* Sb on Si's site near the interface of SiO2 on Si(001) (model 3), 1.2 Å into the amorphous SiO2 from interface 2, at a site bonded to 4 O: DFT-r2SCAN (remark: one site in one model; includes a wider rearrangement of the stack; not converged with the cell's size; the same calculation in HSE06 missed its lab check) disproportionation energy U_eff for 2 D^q → D^(q+1) + D^(q−1), q = 0 0.32 eV
* gallium interstitial close to the amorphous Al2O3/amorphous InGa3Zn2O8 interface, 5.2 Å into the amorphous Al2O3 from interface 2, bonded to 4 O at charge +3, bonded to 1 O at charge +1: TASK (remark: one site in one model; the same calculation in HSE06 missed its lab check) disproportionation energy U_eff for 2 D^q → D^(q+1) + D^(q−1), q = +2 -0.15 eV
* near-interface oxygen vacancy in a-La2O3/a-SiO2, 6.0 Å into the amorphous SiO2 from interface 1, at a site bonded to 2 Si: DFT-HSE06 (remark: one site in one model; this method missed its lab check) disproportionation energy U_eff for 2 D^q → D^(q+1) + D^(q−1), q = +1 -0.73 eV, disproportionation energy U_eff for 2 D^q → D^(q+1) + D^(q−1), q = 0 6.35 eV, disproportionation energy U_eff for 2 D^q → D^(q+1) + D^(q−1), q = -1 -1.97 eV
* C vacancy near the SiO2/SiC (4H) interface on the polar faces, structure model 3, 3.8 Å into the 4H-SiC from interface 1, the Si face, (0001), of 4H-SiC against SiO2, at a site bonded to 4 Si: DFT-HSE06 (remark: one site in one model; this method missed its lab check) disproportionation energy U_eff for 2 D^q → D^(q+1) + D^(q−1), q = +1 0.15 eV, disproportionation energy U_eff for 2 D^q → D^(q+1) + D^(q−1), q = 0 1.27 eV, disproportionation energy U_eff for 2 D^q → D^(q+1) + D^(q−1), q = -1 0.05 eV
* As vacancy near the interface of Al2O3 on an As-terminated In0.5Ga0.5As(001) surface, 3.8 Å into the In0.5Ga0.5As from interface 1, the upper As-terminated (001) face of In0.5Ga0.5As against Al2O3, at a site bonded to 2 Ga + 2 In: DFT-r2SCAN (remark: one site in one model; the defect moves or rebonds away from this site; includes a wider rearrangement of the stack; not converged with the cell's size; the same calculation in HSE06 missed its lab check) disproportionation energy U_eff for 2 D^q → D^(q+1) + D^(q−1), q = -2 -0.43 eV
* interstitial N near the interface of SiO2 on Si3N4, 1.1 Å into the amorphous SiO2 from interface 2, bonded to 1 N + 1 Si at charge +1, bonded to 3 Si at charge -3: HISS (remark: one site in one model; includes a wider rearrangement of the stack; the defect moves or rebonds away from this site; not converged with the cell's size; the same calculation in HSE06 missed its lab check) disproportionation energy U_eff for 2 D^q → D^(q+1) + D^(q−1), q = -1 3.05 eV
* O interstitial defect near the Al2O3–GaN(0001) interface, 3.8 Å into the amorphous Al2O3 from interface 1, the Ga face, (0001), of GaN against Al2O3, bonded to 2 Al + 1 Ga at charge 0, bonded to 2 Al + 1 Ga at charge -2: TASK (remark: one site in one model; includes a wider rearrangement of the stack; the defect moves or rebonds away from this site; the same calculation in HSE06 missed its lab check) disproportionation energy U_eff for 2 D^q → D^(q+1) + D^(q−1), q = -1 -0.58 eV